Simulation summary

r²SCAN run on amorphous gallium-zinc oxide (1:5 Ga:Zn), Zn atom (bonded to 4 O; 2.86 Å from the defect) at interstitial H (charge -1; as H on metal; nearest metals Zn at 1.7 Å, Zn at 2.0 Å, Zn at 2.4 Å, Zn at 2.5 Å and Zn at 2.9 Å) (remark: not checked against measurements; a learned potential made the glass; usually not the lowest form at this charge; without the cell's charged background, about 0.2 eV higher per unit of positive charge; with the core hole its sign may differ) finished: initial-state ΔBE(Zn 1s) vs. the Zn mean in the defect-free film = 0.03 eV, Zn 1s binding energy shift without final-state effects, relative to the same atom in the absence of the defect = 0.03 eV
r²SCAN run on amorphous multicomponent oxide with In, Ga and Zn cations in a mole ratio of 2:1:3, Zn atom (neighbours O at 1.91, 1.93, 1.99 and 2.01 Å; nearest metal Zn at 2.95 Å; 3.49 Å from the defect) at an O vacancy (charge +2; the missing O was bonded to 2 In and 2 Zn; nearest metals Zn at 1.8 Å, In at 2.6 Å, Zn at 2.6 Å, In at 2.7 Å and In at 3.4 Å) (remark: not checked against measurements; a learned potential made the glass; includes a lasting rearrangement of the glass; without the cell's charged background, about 0.2 eV higher per unit of positive charge; with the core hole its sign may differ) finished: initial-state ΔBE(Zn 1s) vs. the Zn mean in the defect-free film = -0.44 eV, Zn 1s binding energy shift without final-state effects, relative to the same atom in the absence of the defect = -0.36 eV
r²SCAN run on amorphous indium-zinc oxide (1:5 In:Zn), Zn atom (bonded to 3 O and 1 H; to 4 O without the defect; 1.86 Å from the defect) at an O vacancy holding two H (charge 0; as two H on metals; the missing O was bonded to 4 Zn; nearest metals Zn at 1.7 Å, Zn at 2.0 Å, Zn at 2.1 Å, Zn at 2.6 Å and In at 3.1 Å) (remark: not checked against measurements; a learned potential made the glass; with the core hole its sign may differ) finished: initial-state ΔBE(Zn 1s) vs. the Zn mean in the defect-free film = 0.61 eV, Zn 1s binding energy shift without final-state effects, relative to the same atom in the absence of the defect = 0.81 eV
r²SCAN run on amorphous indium-zinc oxide (1:3 In:Zn), Zn atom (bonded to 4 O; 3.71 Å from the defect) at an O vacancy holding one H (charge +1; as H on metal; the missing O was bonded to 1 In and 3 Zn; nearest metals Zn at 1.8 Å, In at 2.1 Å, Zn at 2.5 Å, Zn at 2.6 Å and Zn at 2.9 Å) (remark: not checked against measurements; a learned potential made the glass; without the cell's charged background, about 0.2 eV higher per unit of positive charge; with the core hole its sign may differ) finished: initial-state ΔBE(Zn 1s) vs. the Zn mean in the defect-free film = -0.28 eV, Zn 1s binding energy shift without final-state effects, relative to the same atom in the absence of the defect = 0.05 eV
r²SCAN run on amorphous In-Ga-Zn oxide (In:Ga:Zn = 1:3:2), Zn atom (bonded to 4 O; 2.42 Å from the defect) at interstitial H (charge -1; as a hydroxyl; nearest metals Zn at 2.3 Å, Zn at 2.4 Å, Ga at 2.6 Å, In at 2.6 Å and In at 3.0 Å) (remark: not checked against measurements; a learned potential made the glass; metals trap two of the electrons, and in HSE06 such forms are almost never as stable as charge +1; without the cell's charged background, about 0.2 eV higher per unit of positive charge; with the core hole its sign may differ) finished: initial-state ΔBE(Zn 1s) vs. the Zn mean in the defect-free film = 0.28 eV, Zn 1s binding energy shift without final-state effects, relative to the same atom in the absence of the defect = 0.68 eV
r²SCAN run on amorphous Ga-Zn oxide (Ga:Zn = 5:1), Zn atom (bonded to 5 O; 2.58 Å from the defect) at interstitial H (charge -1; as a hydroxyl; nearest metals Ga at 2.5 Å, Ga at 2.5 Å, Ga at 2.5 Å, Zn at 2.6 Å and Ga at 3.2 Å) (remark: not checked against measurements; a learned potential made the glass; metals trap two of the electrons; without the cell's charged background, about 0.2 eV higher per unit of positive charge; with the core hole its sign may differ) finished: initial-state ΔBE(Zn 1s) vs. the Zn mean in the defect-free film = 0.02 eV, Zn 1s binding energy shift without final-state effects, relative to the same atom in the absence of the defect = -0.04 eV
r²SCAN run on amorphous gallium-zinc oxide (1:2 Ga:Zn), Zn atom (bonded to 4 O; 2.52 Å from the defect) at interstitial H (charge -1; as a hydroxyl; nearest metals Ga at 2.4 Å, Zn at 2.4 Å, Zn at 2.5 Å, Zn at 2.6 Å and Zn at 2.7 Å) (remark: not checked against measurements; a learned potential made the glass; metals trap two of the electrons, and in HSE06 such forms are almost never as stable as charge +1; without the cell's charged background, about 0.2 eV higher per unit of positive charge; with the core hole its sign may differ) finished: initial-state ΔBE(Zn 1s) vs. the Zn mean in the defect-free film = 0.59 eV, Zn 1s binding energy shift without final-state effects, relative to the same atom in the absence of the defect = 0.65 eV
r²SCAN run on amorphous multicomponent oxide with In, Ga and Zn cations in a mole ratio of 1:3:6, Zn atom (bonded to 4 O; to 5 O without the defect; 3.85 Å from the defect) at an O vacancy (charge 0; the missing O was bonded to 1 Ga and 3 Zn; nearest metals Zn at 1.4 Å, Ga at 1.6 Å, Zn at 2.4 Å, Zn at 2.6 Å and Zn at 3.3 Å) (remark: not checked against measurements; a learned potential made the glass; includes a lasting rearrangement of the glass; with the core hole its sign may differ) finished: initial-state ΔBE(Zn 1s) vs. the Zn mean in the defect-free film = -0.15 eV, Zn 1s binding energy shift without final-state effects, relative to the same atom in the absence of the defect = 0.01 eV
r²SCAN run on amorphous multicomponent oxide with In, Ga and Zn cations in a mole ratio of 1:2:1, Zn atom (bonded to 4 O; to 5 O without the defect; 3.24 Å from the defect) at an O vacancy (charge 0; the missing O was bonded to 1 In and 2 Ga; nearest metals Ga at 1.5 Å, Ga at 1.8 Å, In at 2.9 Å, In at 2.9 Å and Zn at 3.2 Å) (remark: not checked against measurements; a learned potential made the glass; with the core hole its sign may differ) finished: initial-state ΔBE(Zn 1s) vs. the Zn mean in the defect-free film = 0.03 eV, Zn 1s binding energy shift without final-state effects, relative to the same atom in the absence of the defect = 0.18 eV
r²SCAN run on amorphous indium-zinc oxide (2:1 In:Zn), Zn atom (bonded to 5 O; 2.53 Å from the defect) at interstitial H (charge -1; as a hydroxyl; nearest metals In at 2.2 Å, In at 2.5 Å, Zn at 2.5 Å, In at 2.9 Å and Zn at 3.2 Å) (remark: not checked against measurements; a learned potential made the glass; it may ionize in a larger cell; metals trap two of the electrons, and in HSE06 such forms are almost never as stable as charge +1; without the cell's charged background, about 0.2 eV higher per unit of positive charge; with the core hole its sign may differ) finished: initial-state ΔBE(Zn 1s) vs. the Zn mean in the defect-free film = -0.41 eV, Zn 1s binding energy shift without final-state effects, relative to the same atom in the absence of the defect = -0.03 eV
r²SCAN run on amorphous gallium-zinc oxide (2:1 Ga:Zn), Zn atom (bonded to 4 O; 3.57 Å from the defect) at an O vacancy holding one H (charge -1; as H on metal; the missing O was bonded to 3 Ga; nearest metals Ga at 1.5 Å, Ga at 1.7 Å, Ga at 2.1 Å, Zn at 3.6 Å and Ga at 3.6 Å) (remark: not checked against measurements; a learned potential made the glass; metals trap two of the electrons; without the cell's charged background, about 0.2 eV higher per unit of positive charge; with the core hole its sign may differ) finished: initial-state ΔBE(Zn 1s) vs. the Zn mean in the defect-free film = 0.10 eV, Zn 1s binding energy shift without final-state effects, relative to the same atom in the absence of the defect = -0.12 eV
r²SCAN run on amorphous indium-zinc oxide (1:1 In:Zn), Zn atom (bonded to 4 O; to 5 O without the defect; 2.46 Å from the defect) at an O vacancy (charge +2; the missing O was bonded to 2 In and 2 Zn; nearest metals In at 2.2 Å, Zn at 2.3 Å, Zn at 2.5 Å, In at 2.7 Å and Zn at 2.9 Å) (remark: not checked against measurements; a learned potential made the glass; includes a lasting rearrangement of the glass; without the cell's charged background, about 0.2 eV higher per unit of positive charge; with the core hole its sign may differ) finished: initial-state ΔBE(Zn 1s) vs. the Zn mean in the defect-free film = 0.24 eV, Zn 1s binding energy shift without final-state effects, relative to the same atom in the absence of the defect = 0.32 eV